Simulation summary

vacant O site near the boundary between non-crystalline Al2O3 and non-crystalline SiO2, 3.2 Å from interface 2 in a-Al2O3, coordinated by 3 Al by r2SCAN (remark: one site in one model; not converged with the cell's size; an unsure charge correction; a lower structure may be missing; the same calculation in HSE06 missed its lab check) → defect level (+2/0) above EV of a-Al2O3 2.85 eV